Computed values

LAK on r²SCAN geometries gives an O atom (bonded to 1 In, 1 Ga and 1 Zn; 3.24 Å from the defect) at interstitial H (charge -1; as a hydroxyl; nearest metals Zn at 2.6 Å, In at 2.7 Å, In at 2.7 Å, Ga at 3.0 Å and Ga at 3.3 Å) in InGaZnO₄ in a low-density amorphous state at 5.24 g/cm³ (remark: such values missed their lab check; a learned potential made the glass; metals trap two of the electrons, and in HSE06 such forms are almost never as stable as charge +1; includes a lasting rearrangement of the glass) a nuclear quadrupole coupling constant C_Q of ¹⁷O of 4.51 MHz.